First-principles data

We ran PBEsol ΔSCF on r2SCAN+rVV10 geometries on a surface Ta atom (bonded to 5 N; 0.7 Å below the surface's top heavy atom; one of 16 alike) of distorted form of the adsorbate-free c-TaN(100) surface (remark: its lab check passed, but had no case like this; the thin slab distorts; the surface is metastable, as it has a lower form; the slab is probably too thin, so it may be 0.4 eV off) and found that its Ta 4f7/2 relative binding energy (substrate line set to zero) is -0.25 eV.